Computed values

DFT-r2SCAN predicts that Ti4TaMn5 (space group P4/mmm) has an unscreened intraband plasma energy of 4.14 eV, a minimum unscreened ħω_p over polarizations of 2.92 eV, a lowest-energy plasmon of 9.92 eV, a solar absorptance α_s (opaque) of 44 %, a visible light transmission (VLT) through a 10 nm film of 20 % and a hyperbolic spectral bandwidth Δ(ħω) of 0.00 eV.
DFT-r2SCAN gives Li₃Sc₃SnGe₂ (space group No. 189) an unscreened intraband plasma energy of 1.64 eV, a minimum unscreened ħω_p over polarizations of 1.47 eV, a lowest-energy plasmon of 14.78 eV, a solar absorptance α_s (opaque) of 50 %, a visible light transmission (VLT) through a 10 nm film of 20 % and a hyperbolic spectral bandwidth Δ(ħω) of 0.00 eV.
DFT-r2SCAN predicts that YNbGa (space group P4/nmm) has an unscreened intraband plasma energy of 3.64 eV, a minimum unscreened ħω_p over polarizations of 1.59 eV, a lowest-energy plasmon of 15.30 eV, a plasmonic quality factor −ε_1/ε_2 at 633 nm of 0.02, a solar absorptance α_s (opaque) of 44 % and a visible light transmission (VLT) through a 10 nm film of 26 %.
DFT-r2SCAN predicts that SrIn₃ (space group No. 59) has an unscreened intraband plasma energy of 4.74 eV, a minimum unscreened ħω_p over polarizations of 1.79 eV, a lowest-energy plasmon of 10.85 eV, a plasmonic quality factor −ε_1/ε_2 at 633 nm of 0.16, a solar absorptance α_s (opaque) of 34 % and a visible light transmission (VLT) through a 10 nm film of 17 %.